Crystal & Case & Method & Remark & Segregation energy from a substitutional site in bulk Rh (negative if bound) (most stable site) [eV] \\
\hline
Co at the Rh Σ3 (111)[11̄0] symmetric tilt GB (fcc) & one solute atom per 0.75 nm² & PBEsol & the same calculation in r2SCAN missed its lab check & -0.07 \\